Calculated properties

Crystal & Symmetry & System & Method & Volume per atom [Å³/atom] \\
\hline
LuNiO2 & P21/m, No. 11 & - & r²SCANh & 14.2 \\
Ni7IrTa4Te8 & Cm & - & r2SCAN meta-GGA & 20.9 \\
Rh2Si3Bi & P-3m1 & - & r2SCAN meta-GGA & 18.0 \\
Li5MgMnN4 & Pmmn, No. 59 & - & r²SCANh & 9.4 \\
Ru3Pd & Cmcm, No. 63 & - & r2SCAN meta-GGA & 13.8 \\
W2O3 & R-3c, No. 167 & - & r2SCAN meta-GGA & 10.6 \\
FeSnO(BO3) & Pnma, No. 62 & - & r²SCAN+U+rVV10 & 12.3 \\
ScW2Ge & C2/m, No. 12 & - & r2SCAN meta-GGA & 17.7 \\
CaMnZnP2 & P3m1, No. 156 & - & r2SCAN meta-GGA & 19.2 \\
AuTaSbS5 & P-1 & - & r²SCAN+rVV10 & 24.2 \\
ZrFe3 & R3m & - & r2SCAN meta-GGA & 14.2 \\
Li2Ru2Si2B & I4/mmm, No. 139 & - & r2SCAN meta-GGA & 15.2 \\
Cr3GeC & Cmcm, No. 63 & - & r2SCAN meta-GGA & 11.8 \\
RhVOF4 & P-1, No. 2 & - & r²SCAN+U & 12.4 \\
Mg6Bi3Sb & R-3, No. 148 & - & r2SCAN meta-GGA & 31.1 \\
La2AlSe5 & Cm, No. 8 & - & r²SCAN+rVV10 & 27.1 \\
CrSn3P4 & P4/mmm, No. 123 & - & r²SCAN+rVV10 & 19.8 \\
CaSn(CO3)2 & P21, No. 4 & - & r2SCAN meta-GGA & 12.8 \\
Ir2O3 & Pmn21, No. 31 & - & r2SCAN meta-GGA & 11.1 \\
RhTiS3 & P1, No. 1 & - & r²SCAN+rVV10 & 16.9 \\
TiMo6Te6 & C2/m, No. 12 & - & r²SCAN+rVV10 & 24.9 \\
BaSr3Pt5 & Pbcm, No. 57 & - & r2SCAN meta-GGA & 25.7 \\
Sc2SiTe5 & P-1, No. 2 & nonmagnetic calculation & r²SCAN+rVV10 & 30.6 \\
TaGa2Ge2 & Pmma, No. 51 & - & r2SCAN meta-GGA & 17.8 \\